HSE06 gives the O vacancy complexed with a Ca-for-Ga substitution in beta-gallium sesquioxide (space group C2/m, #12) (charge +3, spin 1, on the Ga site with 4 O at a mean 1.84 Å and the O site with 3 Ga at a mean 1.91 Å, about C1 symmetry, nucleus: Ga with 4 O at 1.83 to 1.85 Å, 3.32 Å from the atom with the most spin) a ⁶⁹Ga quadrupolar coupling constant CQ of 15.8 MHz, an asymmetry parameter of the electric-field-gradient (EFG) tensor of 0.81, an integrated spin magnetization in the atom's Voronoi volume of -0.004 electrons, a l = 0 projected spin population in the atom's PAW sphere of -0.002 electrons, an integrated p spin density inside the atomic PAW sphere of -0.003 electrons and a Nd↑ − Nd↓ in the atom's PAW sphere of 0.001 electrons.